Computed values

At the r2SCAN+rVV10 level, NaSnAs in P63mc, hexagonal (remark: without LO-TO splitting) shows a highest Γ-point phonon frequency of 228 1/cm.

According to r2SCAN, CaNiCu4 in P-6m2 has a magnetization M of 0.00 Bohr magnetons per atom.